Calculated properties

tetragonal Mn$_{2}$P [#140]
functional: MACE-MPA-0 (machine-learned potential)
C44: 52.20 GPa
maximum zone-centre vibrational frequency of the computational cell: 304.4 1/cm
Voigt-Reuss-Hill Poisson ratio ν$_{VRH}$: 0.314
polycrystalline longitudinal sound velocity: 6.045 km s⁻¹
S-wave velocity of the polycrystalline material: 3.145 km s⁻¹
Debye temperature (elastic): 472.1 K

tetragonal Ta$_{2}$Pt [#139]
functional: r²SCAN
C44: 74.86 GPa

tetragonal HfRh$_{4}$Ag$_{2}$Si [#123]
functional: r²SCAN
C44: 66.32 GPa
Voigt-Reuss-Hill Poisson ratio ν$_{VRH}$: 0.386
polycrystalline longitudinal sound velocity: 4.836 km s⁻¹
S-wave velocity of the polycrystalline material: 2.087 km s⁻¹
Debye temperature (elastic): 285.0 K

ScHfTaO6 [P-31c]
functional: SevenNet-0 (machine-learned potential)
C44: 74.13 GPa
Voigt-Reuss-Hill Poisson ratio ν$_{VRH}$: 0.295
polycrystalline longitudinal sound velocity: 5.765 km s⁻¹
S-wave velocity of the polycrystalline material: 3.107 km s⁻¹
Debye temperature (elastic): 447.2 K

trigonal CsTlHg$_{2}$Sb$_{2}$ [#164]
functional: vdW-DF2
C44: 8.69 GPa
Voigt-Reuss-Hill Poisson ratio ν$_{VRH}$: 0.285
polycrystalline longitudinal sound velocity: 2.145 km s⁻¹
S-wave velocity of the polycrystalline material: 1.177 km s⁻¹
Debye temperature (elastic): 112.8 K

rhombohedral Y$_{4}$Zn$_{3}$Ga [#166]
functional: PET-OMat-S (machine-learned potential)
C44: 30.68 GPa
Voigt-Reuss-Hill Poisson ratio ν$_{VRH}$: 0.250
polycrystalline longitudinal sound velocity: 4.302 km s⁻¹
S-wave velocity of the polycrystalline material: 2.483 km s⁻¹
Debye temperature (elastic): 289.0 K

trigonal Zn$_{2}$Hg$_{2}$STe$_{3}$ [#156]
functional: MACE-MPA-0+D3(BJ) (machine-learned potential)
C44: 11.48 GPa
Voigt-Reuss-Hill Poisson ratio ν$_{VRH}$: 0.361
polycrystalline longitudinal sound velocity: 3.158 km s⁻¹
S-wave velocity of the polycrystalline material: 1.475 km s⁻¹
Debye temperature (elastic): 159.8 K

hexagonal BaAl$_{2}$Fe$_{2}$O$_{7}$ [#176], 4.5 GPa
functional: HSE06
C44: 74.07 GPa
highest spin magnetic moment among all atomic sites: 4.170 μB
Voigt-Reuss-Hill Poisson ratio ν$_{VRH}$: 0.305
polycrystalline longitudinal sound velocity: 7.626 km s⁻¹
S-wave velocity of the polycrystalline material: 4.038 km s⁻¹
Debye temperature (elastic): 583.8 K